Computed values

[CCSD(T)//PBE0-D3(BJ)] gas-phase reaction Sc(Me-amd)Cp2 → Sc(Me-amd)Cp + Cp, Me-amd: N,N'-dimethylacetamidinate (remark: not checked against measurements): reaction enthalpy at 298 K = 416.8 kJ/mol
[ωB97M-V//PBE0-D3(BJ)] gas-phase reaction SbH2(NiPr2) → SbH + HNiPr2 (remark: not checked against measurements): reaction enthalpy at 298 K = 61.3 kJ/mol, Gibbs energy of reaction at 298 K and 1 bar = 16 kJ/mol, Gibbs energy of reaction at 500 K and 1 bar = -15 kJ/mol, Gibbs energy of reaction at 700 K and 1 bar = -46 kJ/mol
[PBE0-D3(BJ)//ωB97X-D3(BJ)] the gas-phase silylation WOCl4 + Si2H6 → WO(SiH3)Cl3 + SiH3Cl (remark: not checked against measurements): reaction enthalpy at 298 K = -16.3 kJ/mol
[PBE0-D3(BJ)] gas-phase reaction InMe2(NEtMe) → InHMe2 + MeN=CHMe (remark: not checked against measurements): reaction enthalpy at 298 K = 97.2 kJ/mol, reaction entropy at 298 K and 1 bar = 165 J/(mol K)